Computed values

When monoclinic P₂S₃ [P2₁/c, No. 14] is calculated with r2SCAN+SOC, the VB spin splitting is 0.00 meV, the linear-in-k valence-band spin-splitting parameter is 0.00 eV Å, the conduction-band spin splitting Δc is 0.00 meV and the spin-splitting strength α in the conduction band is 0.00 eV Å.